r²SCAN gives a neutral Ge-on-Sb antisite in Sr5Ge2Sb (Fmmm) (32-atom cell, from the pure elements) an energy of formation of 1.47 eV.